First-principles data

| Formula | Case | Functional | Remark | C_Q (e²qQ/h) of ¹⁷O [MHz] |
|---|---|---|---|---|
| amorphous In-Ga-Zn-O (In:Ga:Zn = 1:3:6) | O atom (bonded to 1 Ga and 3 Zn; 3.84 Å from the defect) at an O vacancy holding two H (charge 0; as two H on metals; the missing O was bonded to 4 Zn; nearest metals Zn at 1.8 Å, Zn at 2.1 Å, Zn at 2.4 Å, Zn at 2.8 Å and Ga at 3.4 Å) | LAK on r2SCAN geometries | such values missed their lab check; a learned potential made the glass | 2.88 |